crystal	space group	theory	ΔEf [eV/atom]
Pd1 Ta4	Fmmm, #69	PET-MAD-S 1.6 (machine-learned potential)	-0.11